{"compound": "Rb2LiInI6", "space_group": "R-3, No. 148", "method": "r2SCAN+rVV10", "computed VBM–CBM gap [eV]": 1.5}
{"compound": "Cs2MnPdCl6", "space_group": "I4/mmm, No. 139", "method": "r2SCAN+U+rVV10", "computed VBM–CBM gap [eV]": 0.8}